{"compound": "Li₄(O₂)₉", "space_group": "P2₁/c, no. 14", "method": "DFT-r2SCAN", "other spins edge below the valence band top [eV]": 0.54, "other spins edge above the conduction band bottom [eV]": 5.50}
{"compound": "SrLaON", "space_group": "Pmma, no. 51", "method": "r²SCAN with spin–orbit coupling", "valence spin splitting [meV]": 0.00, "valence spin splitting coefficient α [eV Å]": 0.00, "conduction spin splitting [meV]": 0.00, "conduction spin splitting coefficient α [eV Å]": 0.00}